With scalar-relativistic CCSD(T), we obtain for an isolated pair of neutral F and Mo atoms (lowest electronic state found, relative to the separate atoms) (remark: not checked against measurements) an energy relative to the separated atoms at R = 1.3 Å of 7.034 eV, an energy relative to the separated atoms at R = 1.4 Å of 2.498 eV, an energy relative to the separated atoms at R = 1.5 Å of -0.954 eV and an energy relative to the separated atoms at R = 1.6 Å of -3.029 eV. Calculations on the gas-phase reaction ZrEt4 → ZrEt3 + Et with ωB97M-V//PBE0-D3(BJ) (remark: not checked against measurements) yield a bond strength as the dissociation enthalpy at T = 298 K of 292.4 kJ mol⁻¹, a reaction free energy at 298 K and 1 bar of 238 kJ mol⁻¹, a reaction free energy at 500 K and 1 bar of 199 kJ mol⁻¹ and a reaction free energy at 700 K and 1 bar of 161 kJ mol⁻¹. Calculations on one Ru atom on free-standing monolayer 1H-WSe2 with O in place of one Se of the upper face with rev-vdW-DF2 on r²SCAN+rVV10 geometries (remark: the same calculation in r2SCAN+rVV10 missed its lab check) yield an energy at the penetration transition state, referenced to the free atom of -1.26 eV and an energy at the through-sheet saddle point with respect to an adatom on the defect-free sheet of 1.25 eV. Calculations on a full inhibitor layer of methanesulfonic acid (bound by MeSO3H + OH* → CH3SO3* + H2O) on amorphous Al2O3 with 7.2 OH per 100 Å² of surface (A = 1.11 nm², θ = 3.6 molecules nm⁻²) with r²SCAN+rVV10 (remark: one patch of a glass that a learned potential made; the slab has a lower form) yield a vacuum-aligned highest occupied level of the slab of -6.58 eV and a slab CBM vs. vacuum of -2.13 eV. Calculations on the reaction Ti* + 2 Al(CH3)3(g) → [2 Al in Ti's place, with 2 CH3 adsorbed]* + Ti(CH3)4(g) at a top Ti atom (originally bonded to 5 O) on bare rutile TiO2(110) (1.15 nm² cell) with ωB97M-V//r²SCAN+rVV10 (remark: not checked against measurements; a state may be metastable; sensitive to the slab's thickness; the new atom lies far from the old one's site) yield a ΔE of the conversion reaction of -2.09 eV. Calculations on an In atom (bonded to 5 O at 2.04 to 2.34 Å) in amorphous In-Ga-Zn oxide (In:Ga:Zn = 3:1:2) (defect-free, quenched sample 7) with HSE06 on r²SCAN geometries (remark: such values missed their lab check, which had only other elements; a learned potential made the glass) yield a ¹¹⁵In quadrupole coupling C_Q (eQV_zz/h) of -404 MHz. With PBE0-D3(BJ), we obtain for gaseous Pt(PF3)4 a distance from the Pt center to the coordinated P atom of 2.226 Å, a Knizia IAO charge on the central Pt atom of 0.20 e and a Bader atomic charge at the Pt centre of -0.48 e. With r²SCAN+rVV10, we obtain for a pseudomorphic Ru film on V(100) (2 ML coverage) (remark: the slab's magnetism may be an artefact) a surface work function of 4.75 eV, a nearest-neighbour distance between first-layer atoms and substrate V atoms of 2.55 Å, a first-layer Bader charge per atom of -0.63 e, an absolute Hirshfeld spin moment per atom of the top layer of 1.48 μ_B and a top-layer d-band center, ε_d − E_F of -1.20 eV.